Calculations on an O atom (bonded to 3 In and 1 Zn; 3.50 Å from the defect) at an O vacancy with one H 4.8 Å away (charge -1; as H on metal; the missing O was bonded to 1 In and 2 Zn; the metals nearest to the vacant site are In at 1.4 Å, Zn at 2.0 Å, Zn at 2.5 Å, Zn at 3.1 Å and Zn at 3.3 Å) in a-In–Ga–Zn–O with cation ratio In:Ga:Zn = 1:1:2 with LAK on r2SCAN geometries (remark: such values missed their lab check; a learned potential made the glass; metals trap two of the electrons, and in HSE06 such forms are almost never as stable as charge +1) yield a ¹⁷O NMR quadrupolar coupling parameter C_Q of -2.14 MHz.
Calculations on the (11-21)[1-100] symmetric tilt grain boundary in hcp Ru (pulled along its normal at 0 K with the lateral lattice held, 40-site bicrystal 4.7 Å across at its narrowest with boundaries 13 Å apart, 450 eV cutoff) with RPBE (remark: not checked against measurements; usually a few % past an instability) yield a σ_ideal (peak normal tensile stress) of 31.2 GPa.
With HSE06 on r2SCAN geometries, we obtain for an O atom (bonded to 3 Ga at 1.87 to 1.92 Å) in glassy Ga2O3 (non-defective cell, melt-quench realization 7) (remark: such values missed their lab check; a learned potential made the glass) a ¹⁷O NMR quadrupolar coupling parameter C_Q of 5.87 MHz.
Calculations on SiH4(a) → SiH3(a) + H(a) on Ti5Si3(0001)-Si/Ti with rev-vdW-DF2 (remark: this method missed its lab check; the program warned about an electronic state; it probably has a faster way to split) yield a reaction barrier measured from the adsorbed reactant of 0.42 eV and a TS energy vs. gas-phase reactant of -1.98 eV.